Calculated properties

Within HSE06 on r2SCAN geometries, an O atom (bonded to 2 Ga and 1 Zn at 1.88 to 1.94 Å) in a-InGaZnO4 (defect-free, quenched sample 3) (remark: such values missed their lab check; a learned potential made the glass) is found to have a ¹⁷O NMR quadrupolar coupling parameter C_Q of 5.44 MHz.